Calculated properties

formula & symmetry & system & functional & remark & result \\
\hline
MoNb$_{2}$N$_{3}$ & P-6m2 & point defect F$_\text{N}$ (site 2 of 3), 1-in-24 replacement & r2SCAN+SOC & - & density of states within about 0.4 eV of the Fermi energy 0.465 states/eV per atom \\
Cr3Pd7 & C2/m & (100) surface, 13.5 Å film & GGA-PBEsol & not the ground state & magnetic moment per atom 0.93 Bohr magnetons per atom \\